CuAl2-type In2Cu (I4/mcm), +3% shear strain between [001] and [100] by HSE06 (remark: without LO-TO splitting) → highest phonon wavenumber at q = 0 (without LO–TO splitting) 168 1/cm